Simulation summary

When the (11-20) rhombohedral O<sub>3</sub>PbSn surface [R-3, #148] (8.2 Å slab) is calculated with DFT (LDA), the ionization energy is 6.44 eV.

We ran DFT (LDA) on the (010) monoclinic FLaO<sub>4</sub>Te surface [C2/m, #12] (7.6 Å slab) and found that its ionization energy is 7.61 eV.

We ran DFT-HSE06 on the (11-20) hexagonal AsLa<sub>2</sub>Sb surface [P6<sub>3</sub>/mmc, #194] (6.6 Å slab) and found that its ionization energy is 3.72 eV.

When a neutral Te vacancy (6-fold site) in a sheet of Te2Se (48-atom cell) is calculated with DFT (LDA) (remark: doubtful: the cells may differ in a second way, such as a distortion that only some of them made, so their differences needn't come from the stated change), the ionization energy is 5.79 eV.

We ran HISS+SOC on the (101) tetragonal Cl<sub>4</sub>Cs<sub>2</sub>I<sub>2</sub>Te surface [I4/mmm, #139] (18.8 Å slab) and found that its ionization energy is 6.29 eV.

When the (110) monoclinic Bi<sub>3</sub>CuO<sub>6</sub> surface [P2/m, #10] (12.6 Å slab) is calculated with HSEsol, the ionization energy is 6.03 eV.

We ran r2SCAN+D3(BJ)-ATM on the (100) surface of Cs2RhF4Cl2 [I4/mmm] (6.9 Å film) and found that its ionization energy is 6.69 eV.

We ran DFT (LDA) on an ultrathin sheet of monoclinic AsO<sub>3</sub>Sb [P2<sub>1</sub>/c, #14] (1-layer) and found that its ionization energy is 6.21 eV.

We ran mBEEF on the (010) orthorhombic AsAuTe surface [Pnma, #62] (9.0 Å slab) and found that its ionization energy is 5.07 eV.

When the (010) orthorhombic GaIn<sub>4</sub>P<sub>4</sub>Sb surface [Imm2, #44] (6.3 Å slab) is calculated with HISS+SOC, the ionization energy is 5.01 eV.

We ran DFT-r2SCAN on the (100) tetragonal Br<sub>4</sub>HK<sub>5</sub> surface [I4/mmm, #139] (9.2 Å slab) and found that its ionization energy is 4.62 eV.

We ran HSE06+D3 on an ultrathin sheet of monoclinic AsSe<sub>2</sub> [C2/m, #12] (2L) (remark: doubtful) and found that its ionization energy is 5.17 eV.

When the (100) surface of Sr2ZnPAs [Cmc21] (4.2 Å film) is calculated with DFT-HSE06, the ionization energy is 3.05 eV.

We ran r2SCAN+D3(BJ) on the (100) tetragonal AlAs<sub>2</sub>In<sub>2</sub>N surface [I-4m2, #119] (5.9 Å slab) and found that its ionization energy is 4.72 eV.

We ran DFT-r2SCAN on the (0001) rhombohedral GeNiO<sub>3</sub> surface [R-3, #148] (9.1 Å slab) and found that its ionization energy is 5.41 eV.

We ran DFT (LDA) on the (010) surface of InAl3As3Sb [Cm] (10.4 Å film) and found that its ionization energy is 5.23 eV.

When the (001) monoclinic O<sub>3</sub>Rb surface [P2<sub>1</sub>/c, #14] (7.4 Å slab) is calculated with EV93, the ionization energy is 3.70 eV.

When the (11-20) rhombohedral Cd<sub>2</sub>MgSe<sub>5</sub>Zn<sub>2</sub> surface [R3m, #160] (8.3 Å slab) is calculated with DFT-HSE06, the ionization energy is 6.39 eV.

When the (110) orthorhombic Ge<sub>2</sub>SiSn surface [Imm2, #44] (d<sub>slab</sub> = 11.8 Å, hydrogen termination) is calculated with HSEsol, the ionization energy is 4.80 eV.

We ran DFT-HSE06 on the (110) tetragonal NbO<sub>4</sub>Rh surface [I4<sub>1</sub>md, #109] (11.9 Å slab) and found that its ionization energy is 7.69 eV.

When the (101) tetragonal Ge<sub>4</sub>Sn surface [I4<sub>1</sub>/a, #88] (d<sub>slab</sub> = 9.9 Å, hydrogen termination) is calculated with DFT-r2SCAN, the ionization energy is 4.71 eV.

We ran SCAN+rVV10 on the (101) tetragonal Br<sub>4</sub>Cl<sub>2</sub>Rb<sub>2</sub>Te surface [I4/m, #87] (18.3 Å slab) and found that its ionization energy is 6.30 eV.

We ran PBEsol+SOC on the (100) tetragonal Mg<sub>3</sub>MnO<sub>4</sub> surface [I4/mmm, #139] (4.3 Å slab) (remark: not the ground state) and found that its ionization energy is 2.66 eV.

We ran HSEsol on a (110) film of FrTlCl3 (about 8 Å thick) and found that its ionization energy is 7.01 eV.

We ran DFT (LDA) on an ultrathin sheet of Ge<sub>2</sub>H<sub>3</sub>Si<sub>10</sub> (Cl-terminated in place of the outermost H) and found that its ionization energy is 5.73 eV.

We ran HSEsol+SOC on the (100) tetragonal B<sub>2</sub>C<sub>2</sub>Sr surface [P4/mbm, #127] (10.8 Å slab) and found that its ionization energy is 4.40 eV.

We ran DFT-HSE06 on the (001) surface of ThCl4 [I41/a] (12.8 Å film) and found that its ionization energy is 9.32 eV.

We ran revTPSS on a sheet of TiS3 [Cmcm] (1 layer) and found that its ionization energy is 5.32 eV.

We ran DFT-PBEsol on the (110) monoclinic BaBr<sub>2</sub>O<sub>6</sub> surface [C2/c, #15] (12.3 Å slab) and found that its ionization energy is 6.74 eV.

When the (010) orthorhombic AgHfInS<sub>3</sub> surface [Cmcm, #63] (22.5 Å slab) is calculated with DFT-HSE06, the ionization energy is 5.02 eV.

When the (100) tetragonal As<sub>5</sub>Ga<sub>4</sub>In surface [I-4m2, #119] (4.1 Å slab) is calculated with HISS+SOC, the ionization energy is 5.74 eV.

We ran BEEF-vdW on the (100) orthorhombic CdO<sub>3</sub>V surface [Pnma, #62] (7.1 Å slab) and found that its ionization energy is 3.84 eV.